1. IGZO (InGaZnO4) (P2/m), defect pair of the In vacancy and Ga-site Si, no cation disorder, lowest-energy defect geometry at each charge: HSEsol (remark: the supercell may bias an open shell's anisotropy; not checked against measurements) lowest diagonal component of the elastic dipole tensor in its principal axes, for charge state -1 and a Fermi level at the valence band edge (positive if it swells the crystal) -6.5 eV, middle eigenvalue of the elastic dipole tensor, charge state -1, E_F at the valence band maximum (positive for lattice expansion) -6.2 eV, P_max(q = -1, E_F = E_VBM), largest eigenvalue of the elastic dipole tensor (positive = expansion) 1.7 eV
2. InTaS2 (P6_3/mmc), cell and coordinates from the r²SCAN meta-GGA: r²SCAN + spin-orbit coupling (remark: without dispersion, so weakly bound layers or chains may lie too far apart) a-axis ρ₀λ figure of merit in the constant-mean-free-path approximation 17.7 ×10⁻¹⁶ Ω m², ρλ along the c axis at constant λ 46.4 ×10⁻¹⁶ Ω m², ρλ product (constant mean free path, from the direction-averaged conductivity) 22.3 ×10⁻¹⁶ Ω m²
3. amorphous SiO2 surface at a coverage of 4.1 OH per nm², N atom (in C12H31MoN4; bonded to H, 2 C and Mo) of reacted Mo(NtBu)2(NMe2)2 (turned into C12H31MoN4 (with H from the slab, on O)), coverage = 0.34/nm2: PBEsol ΔSCF on r²SCAN+rVV10 geometries (remark: its lab check passed, but had no case like this; one small patch, and a learned potential made the glass; the surface is metastable, as it has a lower form; other products may be lower) N 1s core-electron binding energy (CEBE) from the adsorbate-free substrate's vacuum level on a scale anchored to one measured line 405.23 eV
4. Ga2O3 with an amorphous structure, Ga atom (bonded to 4 O; to 5 O without the defect; 3.53 Å from the defect) at an O vacancy holding one H (charge -1; as H on metal; the missing O was bonded to 3 Ga; nearest metals Ga at 1.5 Å, Ga at 1.7 Å, Ga at 2.2 Å, Ga at 2.9 Å and Ga at 3.4 Å): LAK on r²SCAN geometries (remark: such values missed their lab check; a learned potential made the glass; metals trap two of the electrons, and in HSE06 such forms are almost never as stable as charge +1; includes a lasting rearrangement of the glass) ⁷¹Ga QCC (C_Q) -11.2 MHz